DFT results

When C substituting for Si at the coincidence interface of C54 TiSi2(001) with Si-terminated 3C-SiC(111) (substituting for Si 2.0 Å from the interface plane, one solute atom per 0.59 nm², matched at 3:7 surface cells, rotated by 10.7°, SiC strained by 1.6% and 1%, with a the shortest axis and c the longest) is calculated with r2SCAN (remark: not checked against measurements; an idealized interface, with no sites tried inside the SiC; the solute relaxes over 1 Å off that site), the segregation energy from a substitutional site in bulk TiSi2 (negative if bound) is -1.49 eV.

We ran r2SCAN on Ru substituting for Ti at the (131) twin boundary in C54 TiSi2 (substituting for Ti 3.2 Å from the boundary plane, one solute atom per 0.73 nm², with a the shortest axis and c the longest) (remark: not checked against measurements) and found that its segregation energy from a substitutional site in bulk TiSi2 (negative if bound) is 0.29 eV.

When Ti substituting for Si at the coincidence interface of C54 TiSi2(001) with bcc Ta(110) (one antisite atom per 1.18 nm², matched at 6:15 surface cells, rotated by 10.7°, Ta strained by 1.6% and 0.2%, with a the shortest axis and c the longest) is calculated with RPBE (remark: not checked against measurements; an idealized interface, with no sites tried inside the Ta), the segregation energy from a substitutional site in bulk TiSi2 (negative if bound) (most stable site) is -1.84 eV.

We ran PBEsol on S substituting for Ti at the coincidence interface of C54 TiSi2(001) with Ru(0001) (0.79 nm²/solute atom, surface cells 1:3, twist θ = 29.9°, ε(Ru) = 2% and 1.4%, a < b < c) (remark: not checked against measurements; an idealized interface, with no sites tried inside the Ru) and found that its segregation energy from a substitutional site in bulk TiSi2 (negative if bound) (most stable site) is -1.48 eV.